{"compound": "Ti5Se4", "space_group": "I4/m", "system": "gadolinium at the titanium position (12-fold site), 1 of 15 replaced", "method": "hybrid DFT (HSE06)", "D(E) averaged from about 0.4 eV below to about 0.4 eV above EF [states/eV per atom]": 0.231, "spin polarization near EF [%]": 48.39, "total magnetic moment per cell [μ_B]": 13.9, "largest atomic spin magnetic moment [μ_B]": 7.300}
{"compound": "SrZn3Ga", "space_group": "I4mm", "system": "tin at the gallium position, 1 of 5 replaced", "method": "DFT (PBEsol)", "D(E) averaged from about 0.4 eV below to about 0.4 eV above EF [states/eV per atom]": 0.419}
{"compound": "NaTlO2", "space_group": "P63/mmc", "system": "neutral sodium vacancy, supercell size: 32 atoms", "method": "DFT (PBEsol)", "total magnetic moment per cell [μ_B]": 1, "largest atomic spin magnetic moment [μ_B]": 0.093}
{"compound": "Ge4SiC", "space_group": "I-4m2", "system": "antimony at the germanium position (next to 2 C and 2 Ge), 1 of 20 replaced", "method": "hybrid DFT (HSE06)", "substitution energy [eV]": 0.89}
{"compound": "YZr5In6", "space_group": "Immm", "system": "(001) slab, t_film = 13.4 Å", "method": "DFT (r2SCAN)", "surface formation energy [J/m²]": 1.38}
{"compound": "Cu3Al4", "space_group": "R-3m", "system": "tin at the aluminum position (next to 6 Al and 6 Cu), x_Sn = 25%", "method": "DFT (r2SCAN)", "a-axis length [Å]": 2.942, "unit cell dimension c [Å]": 43.16, "average bond length at the dopant site (12 nearest neighbors) [Å]": 2.879, "per-atom volume change ΔV/V0 [%]": 12.21}
{"compound": "Sc2Fe3Al", "space_group": "P63/mmc", "system": "(10-10) surface, 8.6 Å film", "method": "DFT (PBEsol)", "surface formation energy [J/m²]": 2.16}
{"compound": "GaTeSiAs", "space_group": "P3m1", "system": "2D form, 2-layer stack", "method": "HSE06+D3", "remark": "doubtful", "E_vac − E_VBM [eV]": 5.79}
{"compound": "hexagonal graphite (carbon)", "system": "substitutional aluminum dopant (site 1 of 2), 1 of 48 replaced", "method": "rVV10", "remark": "doubtful: the cell's symmetry or starting geometry may have kept it from a lower structure", "substitution energy [eV]": 6.92}
{"compound": "Y2PdGa2", "space_group": "C2/m", "method": "hybrid DFT (HSE06)", "D(E) averaged from about 0.4 eV below to about 0.4 eV above EF [states/eV per atom]": 0.528}
{"compound": "AlB2-type titanium diboride", "space_group": "P6/mmm", "system": "(10-11) slab, t_film = 12.1 Å", "method": "BLYP", "work function Φ [eV]": 4.19, "lab value": "TiB2 (P6/mmm): work function 3.95 eV (Richardson constant 35 A/cm2/K2, thermionic emission)"}
{"compound": "Rh3BSn", "space_group": "I4/mcm", "system": "antimony at the tin position, 1 of 6 replaced", "method": "r2SCAN+SOC", "D(E) averaged from about 0.4 eV below to about 0.4 eV above EF [states/eV per atom]": 0.441}